Crystal, Symmetry, Functional, Remark, Result
Ru₂GeSb, Pmc2₁, PET-OMAD-S (machine-learned potential), -, Hill-averaged shear modulus GH 74.40 GPa; modulus of elasticity (Hill average) 193.0 GPa; ν_VRH 0.297; aggregate compressional wave velocity VP 5.056 km s⁻¹; polycrystalline shear wave velocity 2.715 km s⁻¹; θD^el 355.9 K
AlIn₂Y, P4/mmm, GGA-PBEsol, -, Hill-averaged shear modulus GH 37.97 GPa; modulus of elasticity (Hill average) 95.86 GPa; elastic stiffness coefficient c11 115.8 GPa; elastic stiffness coefficient c12 40.00 GPa; elastic stiffness coefficient c13 44.90 GPa; elastic stiffness coefficient c33 113.5 GPa
Mg4CdO5, I4/m, PET-MAD-S 1.6 (machine-learned potential), -, Hill-averaged shear modulus GH 104.3 GPa; modulus of elasticity (Hill average) 255.0 GPa; elastic stiffness coefficient c11 275.8 GPa; elastic stiffness coefficient c12 83.57 GPa; elastic stiffness coefficient c13 96.83 GPa; elastic stiffness coefficient c33 273.2 GPa
MoMg₃As₄, Pmn2₁, PET-OMAD-S (machine-learned potential), -, Hill-averaged shear modulus GH 7.01 GPa; modulus of elasticity (Hill average) 20.07 GPa; ν_VRH 0.431; aggregate compressional wave velocity VP 3.911 km s⁻¹; polycrystalline shear wave velocity 1.365 km s⁻¹; θD^el 156.3 K
SnCaS₂, P4/mmm, r²SCAN, -, Hill-averaged shear modulus GH 34.07 GPa; modulus of elasticity (Hill average) 85.98 GPa; ν_VRH 0.262; aggregate compressional wave velocity VP 5.224 km s⁻¹; polycrystalline shear wave velocity 2.967 km s⁻¹; θD^el 340.9 K
NbMoN, Pmn21, PET-OMAD-S (machine-learned potential), -, Hill-averaged shear modulus GH 111.0 GPa; modulus of elasticity (Hill average) 291.6 GPa; ν_VRH 0.313; aggregate compressional wave velocity VP 6.730 km s⁻¹; polycrystalline shear wave velocity 3.511 km s⁻¹; θD^el 504.4 K
Zr3FeO, Pm-3m, PET-OMat-S (machine-learned potential), not the ground state, Hill-averaged shear modulus GH 48.35 GPa; modulus of elasticity (Hill average) 128.8 GPa; elastic stiffness coefficient c11 197.4 GPa; elastic stiffness coefficient c12 93.15 GPa; elastic stiffness coefficient c44 45.98 GPa; ν_VRH 0.332
Ga₃In₂P₃S₃, Pmm2, MACE-MPA-0 (machine-learned potential), -, Hill-averaged shear modulus GH 22.30 GPa; modulus of elasticity (Hill average) 57.99 GPa; ν_VRH 0.300; aggregate compressional wave velocity VP 4.435 km s⁻¹; polycrystalline shear wave velocity 2.369 km s⁻¹; θD^el 273.7 K
Mg₅STe₄, Imm2, PET-OMAD-S (machine-learned potential), -, Hill-averaged shear modulus GH 12.54 GPa; modulus of elasticity (Hill average) 33.86 GPa; ν_VRH 0.350; aggregate compressional wave velocity VP 3.900 km s⁻¹; polycrystalline shear wave velocity 1.871 km s⁻¹; θD^el 199.8 K
PbMg3TeSSe2, Cm, MACE-MPA-0 (machine-learned potential), -, Hill-averaged shear modulus GH 10.74 GPa; modulus of elasticity (Hill average) 29.03 GPa; ν_VRH 0.351; aggregate compressional wave velocity VP 3.377 km s⁻¹; polycrystalline shear wave velocity 1.617 km s⁻¹; θD^el 173.8 K
Mo₂Ti₃, R-3m, EAM (force field), -, Hill-averaged shear modulus GH 67.55 GPa; modulus of elasticity (Hill average) 175.4 GPa; elastic stiffness coefficient c11 257.3 GPa; elastic stiffness coefficient c12 103.3 GPa; elastic stiffness coefficient c13 78.73 GPa; elastic stiffness coefficient c33 268.0 GPa
BiMg₂K₃O₆, C2/m, GGA-PBEsol, -, Hill-averaged shear modulus GH 53.00 GPa; modulus of elasticity (Hill average) 132.1 GPa; ν_VRH 0.246; aggregate compressional wave velocity VP 5.728 km s⁻¹; polycrystalline shear wave velocity 3.324 km s⁻¹
HgCd₂STe₂, Cm, PET-OMAD-S (machine-learned potential), -, Hill-averaged shear modulus GH 13.94 GPa; modulus of elasticity (Hill average) 37.94 GPa; ν_VRH 0.360; aggregate compressional wave velocity VP 3.163 km s⁻¹; polycrystalline shear wave velocity 1.478 km s⁻¹; θD^el 157.9 K
Au₂SrBa₃O₄Br₂, Cm, SevenNet-l3i5 (machine-learned potential), -, Hill-averaged shear modulus GH 12.26 GPa; modulus of elasticity (Hill average) 33.41 GPa; ν_VRH 0.362; aggregate compressional wave velocity VP 3.139 km s⁻¹; polycrystalline shear wave velocity 1.460 km s⁻¹; θD^el 163.4 K
Ba3MgO, Pm-3m, SevenNet-l3i5 (machine-learned potential), -, Hill-averaged shear modulus GH 9.63 GPa; modulus of elasticity (Hill average) 22.94 GPa; elastic stiffness coefficient c11 27.30 GPa; elastic stiffness coefficient c12 4.94 GPa; elastic stiffness coefficient c44 8.71 GPa; ν_VRH 0.192
MoV₂TiO₆, R3, GGA-PBEsol, -, Hill-averaged shear modulus GH 60.81 GPa; modulus of elasticity (Hill average) 167.2 GPa; elastic stiffness coefficient c11 257.3 GPa; elastic stiffness coefficient c12 171.6 GPa; elastic stiffness coefficient c13 204.7 GPa; elastic stiffness coefficient c33 396.0 GPa
potassium nitrite (KNO₂), C2, SevenNet-0+D3(BJ) (machine-learned potential), -, Hill-averaged shear modulus GH 5.54 GPa; modulus of elasticity (Hill average) 15.03 GPa; ν_VRH 0.356; aggregate compressional wave velocity VP 3.629 km s⁻¹; polycrystalline shear wave velocity 1.716 km s⁻¹; θD^el 216.3 K
ZrHfCB, P4/mmm, PET-OMAD-S (machine-learned potential), -, Hill-averaged shear modulus GH 118.0 GPa; modulus of elasticity (Hill average) 292.5 GPa; elastic stiffness coefficient c11 328.7 GPa; elastic stiffness coefficient c12 155.0 GPa; elastic stiffness coefficient c13 71.61 GPa; elastic stiffness coefficient c33 431.4 GPa
Al₂Ga₂InN₅, Imm2, PET-OMAD-S (machine-learned potential), -, Hill-averaged shear modulus GH 90.43 GPa; modulus of elasticity (Hill average) 231.3 GPa; ν_VRH 0.279; Vickers hardness predicted by an empirical model 13.65 GPa; aggregate compressional wave velocity VP 7.418 km s⁻¹; polycrystalline shear wave velocity 4.108 km s⁻¹
In₂PSb, I-42d, PET-OMat-S (machine-learned potential), -, Hill-averaged shear modulus GH 24.53 GPa; modulus of elasticity (Hill average) 62.48 GPa; elastic stiffness coefficient c11 68.31 GPa; elastic stiffness coefficient c12 34.98 GPa; elastic stiffness coefficient c13 35.49 GPa; elastic stiffness coefficient c33 65.38 GPa
Cs₂POF₅, I4mm, SevenNet-l3i5 (machine-learned potential), -, Hill-averaged shear modulus GH 5.94 GPa; modulus of elasticity (Hill average) 15.86 GPa; elastic stiffness coefficient c11 23.36 GPa; elastic stiffness coefficient c12 12.62 GPa; elastic stiffness coefficient c13 11.83 GPa; elastic stiffness coefficient c33 24.86 GPa
PbKCsF₆, P3m1, vdW-DF-C09, doubtful: the cell is unstable against strain in DFT, Hill-averaged shear modulus GH 13.14 GPa; modulus of elasticity (Hill average) 34.77 GPa; ν_VRH 0.324; aggregate compressional wave velocity VP 3.062 km s⁻¹; polycrystalline shear wave velocity 1.564 km s⁻¹; θD^el 203.1 K
BiP₃O₄F₄, P1, rVV10, -, Hill-averaged shear modulus GH 11.95 GPa; modulus of elasticity (Hill average) 30.27 GPa; ν_VRH 0.266
SnRhHfLi, F-43m, GGA-PBEsol, -, Hill-averaged shear modulus GH 75.17 GPa; modulus of elasticity (Hill average) 191.9 GPa; elastic stiffness coefficient c11 208.0 GPa; elastic stiffness coefficient c12 110.8 GPa; elastic stiffness coefficient c44 100.7 GPa
ZnMg₄S₄Te, I-4, SevenNet-l3i5 (machine-learned potential), -, Hill-averaged shear modulus GH 18.83 GPa; modulus of elasticity (Hill average) 50.34 GPa; elastic stiffness coefficient c11 72.77 GPa; elastic stiffness coefficient c12 38.34 GPa; elastic stiffness coefficient c13 43.65 GPa; elastic stiffness coefficient c33 66.58 GPa
CdInPS, R3m, r²SCAN, -, Hill-averaged shear modulus GH 25.95 GPa; modulus of elasticity (Hill average) 68.70 GPa; elastic stiffness coefficient c11 107.0 GPa; elastic stiffness coefficient c12 46.74 GPa; elastic stiffness coefficient c13 40.59 GPa
PbSnSrRb₂Se₄, Cm, PET-MAD-S 1.6 (machine-learned potential), -, Hill-averaged shear modulus GH 9.87 GPa; modulus of elasticity (Hill average) 25.43 GPa; highest Γ-point phonon frequency of the simulation cell 197.7 cm^-1; ΔE_mix vs. C2/m Rb₂SrSn₂Se₄ and C2/m Rb₂SrPb₂Se₄ -0.899 meV/atom; ν_VRH 0.288; aggregate compressional wave velocity VP 2.614 km s⁻¹
SiGe, Pmma, PET-OMAD-S (machine-learned potential), -, Hill-averaged shear modulus GH 45.09 GPa; modulus of elasticity (Hill average) 113.0 GPa; ΔE relative to the ZB phase -0.47 meV/atom; ν_VRH 0.253; Vickers hardness predicted by an empirical model 6.809 GPa; aggregate compressional wave velocity VP 5.888 km s⁻¹
ZnSn₂Pb₂Te₅, P3m1, SevenNet-l3i5 (machine-learned potential), -, Hill-averaged shear modulus GH 14.21 GPa; modulus of elasticity (Hill average) 37.49 GPa; ν_VRH 0.319; aggregate compressional wave velocity VP 2.837 km s⁻¹; polycrystalline shear wave velocity 1.462 km s⁻¹; θD^el 150.7 K
MoTa₄, R-3m, EAM (force field), -, Hill-averaged shear modulus GH 77.66 GPa; modulus of elasticity (Hill average) 206.6 GPa; elastic stiffness coefficient c11 314.7 GPa; elastic stiffness coefficient c12 153.7 GPa; elastic stiffness coefficient c13 140.0 GPa; elastic stiffness coefficient c33 330.7 GPa
RuVTiC, P-3m1, MACE-MPA-0 (machine-learned potential), -, Hill-averaged shear modulus GH 67.90 GPa; modulus of elasticity (Hill average) 184.6 GPa; elastic stiffness coefficient c11 343.9 GPa; elastic stiffness coefficient c12 161.8 GPa; elastic stiffness coefficient c13 144.4 GPa; elastic stiffness coefficient c33 373.9 GPa
V2In, I4/mmm, PET-OMAD-S (machine-learned potential), -, Hill-averaged shear modulus GH 68.95 GPa; modulus of elasticity (Hill average) 177.1 GPa; elastic stiffness coefficient c11 204.3 GPa; elastic stiffness coefficient c12 133.3 GPa; elastic stiffness coefficient c13 87.78 GPa; elastic stiffness coefficient c33 208.4 GPa